At the r2SCAN with HSE06 band edges level, Li_Zn in ZnBe2S3 in Fdd2 (in the growth that favours it most) (remark: further charges may be stable) shows a formation energy with the Fermi level at midgap of -0.25 eV.